adsorbed CH₃CH₂C on Al/Sc-terminated Al₃Sc(111)
functional: rev-vdW-DF2
remark: this method missed its lab check
formation energy relative to CH₄(g) and H₂(g): 2.53 eV

rutile GeO₂, Cu_Ge center, charge -1, spin 1, about D2h symmetry, nucleus: Cu with 6 O at 1.94 to 1.96 Å, part of the defect and with the most spin
functional: PBEsol on HSE06 geometries
remark: not checked against measurements
⁶³Cu NQCC (eQV_zz/h): -7.66 MHz